HSE06 gives Y₄O (Pm3̄m, #221) a computed E_gap of 0.00 eV. PBEsol gives YNiMnZn (R3m, #160) a longitudinal wave velocity of the polycrystalline aggregate of 4.563 km s⁻¹, a transverse elastic wave velocity in the polycrystal of 2.389 km s⁻¹ and an elastic Debye temperature θD of 308.4 K. LDA gives GaAlAsBi (R3m) (remark: doubtful: it includes the strain energy of another functional's geometry) an E_form of -0.13 eV per atom. MACE-MPA-0 (machine-learned potential) predicts that Cu₅InTe (P4/mmm, #123) has an elastic stiffness constant C44 of 27.29 GPa, a νH of 0.364, a longitudinal wave velocity of the polycrystalline aggregate of 3.856 km s⁻¹, a transverse elastic wave velocity in the polycrystal of 1.784 km s⁻¹ and an elastic Debye temperature θD of 236.0 K.